Calculated properties

Formula & Space group & Theory & Compression modulus [GPa] \\
\hline
MnAl35ON35 & P3m1 & r²SCAN & 207 \\
Mg3Se2S & Cc & r2SCAN+rVV10 & 54 \\
ScRu2Sn & Fm-3m & r²SCAN & 186 \\
Sc2TiN3 & P4/nmm & r²SCAN & 234 \\
Fe4Pt5 & I4/mmm & r²SCAN & 211 \\
Hf3TiGe7TcF32 & P1 & r2SCAN+rVV10 & 26 \\
HfTi2O6 & C2/m & r²SCAN & 107 \\
Cu2HfS3 & P31c & r²SCAN & 93 \\